DFT results

Hg5S2Se2Te(100) surface [I-4m2] (6.5 Å film) was studied in r²SCAN, where its surface formation energy equals 0.22 J m-2.
Within PBEsol, Mg3La3AuIn2(10-10) surface [P-62m] (6.6 Å film) is found to have a surface formation energy of 1.09 J m-2.